First-principles data

| Formula | Case | Theory | Remark | Result |
|---|---|---|---|---|
| amorphous Ga-Zn-O with Ga:Zn = 5:1 | O atom (bonded to 3 Ga and 1 Zn; 2.51 Å from the defect) at interstitial H (charge -1; as H on metal; nearest metals Ga at 1.6 Å, Zn at 2.2 Å, Zn at 2.8 Å, Ga at 2.9 Å and Ga at 3.0 Å) | LAK on r2SCAN geometries | such values missed their lab check; a learned potential made the glass; usually not the lowest form at this charge | oxygen-17 quadrupolar coupling C_Q 1.94 MHz |
| amorphous In-Zn oxide (In:Zn = 5:1) | O atom (bonded to 3 In and 1 Zn; 3.71 Å from the defect) at interstitial H (charge +1; as a hydroxyl; nearest metals In at 2.6 Å, In at 2.7 Å, In at 2.8 Å, In at 2.9 Å and In at 3.1 Å) | LAK on r2SCAN geometries | such values missed their lab check; a learned potential made the glass | oxygen-17 quadrupolar coupling C_Q 2.93 MHz |
| amorphous In-Zn-O with In:Zn = 1:1 | O atom (bonded to 2 In and 2 Zn; 3.00 Å from the defect) at interstitial H (charge -1; as H on metal; nearest metals Zn at 1.6 Å, Zn at 1.6 Å, In at 2.9 Å, In at 2.9 Å and In at 3.2 Å) | r2SCAN | such values missed their lab check; a learned potential made the glass; usually not the lowest form at this charge; includes a lasting rearrangement of the glass | oxygen-17 quadrupolar coupling C_Q 2.65 MHz; quadrupole asymmetry parameter η 0.87 |
| amorphous InGaZnO_x (In/Ga/Zn molar ratio 1/4/1) | O atom (bonded to 2 In and 1 Ga; 3.32 Å from the defect) at interstitial H (charge -1; as H on metal; nearest metals In at 1.9 Å, In at 2.1 Å, Ga at 2.8 Å, In at 3.0 Å and Ga at 3.0 Å) | LAK on r2SCAN geometries | such values missed their lab check; a learned potential made the glass; usually not the lowest form at this charge | oxygen-17 quadrupolar coupling C_Q 5.40 MHz |
| amorphous InGaZnO_x (In/Ga/Zn molar ratio 2/3/1) | O atom (neighbours Ga at 1.89 Å (which has 4 O), Ga at 1.93 Å (5 O), In at 2.23 Å (6 O), In at 2.51 Å (5 O); 3.37 Å from the defect) at an O vacancy holding one H (charge +1; as H on metal; the missing O was bonded to 1 In, 1 Ga and 2 Zn; nearest metals Zn at 1.9 Å, Zn at 2.0 Å, Ga at 2.1 Å, In at 2.4 Å and In at 3.3 Å) | r2SCAN | such values missed their lab check; a learned potential made the glass; the sign means little, as η is near 1 | oxygen-17 quadrupolar coupling C_Q -2.24 MHz; quadrupole asymmetry parameter η 0.90 |
| amorphous Ga-Zn oxide (Ga:Zn = 2:1) | O atom (neighbours Ga at 1.84 Å (which has 4 O), Ga at 1.89 Å (3 O), Zn at 2.05 Å (4 O); 2.44 Å from the defect) at an O vacancy (charge 0; the missing O was bonded to 2 Ga and 1 Zn; nearest metals Ga at 1.4 Å, Ga at 1.7 Å, Zn at 2.1 Å, Ga at 3.5 Å and Ga at 3.8 Å) | LAK on r2SCAN geometries | such values missed their lab check; a learned potential made the glass | oxygen-17 quadrupolar coupling C_Q -5.56 MHz; quadrupole asymmetry parameter η 0.59 |
| amorphous Ga-Zn-O with Ga:Zn = 1:1 | O atom (bonded to 1 Ga and 2 Zn; 2.56 Å from the defect) at an O vacancy (charge +2; the missing O was bonded to 2 Ga and 1 Zn; nearest metals Zn at 1.5 Å, Ga at 2.1 Å, Ga at 2.9 Å, Zn at 3.1 Å and Ga at 3.3 Å) | LAK on r2SCAN geometries | such values missed their lab check; a learned potential made the glass; includes a lasting rearrangement of the glass | oxygen-17 quadrupolar coupling C_Q 3.42 MHz |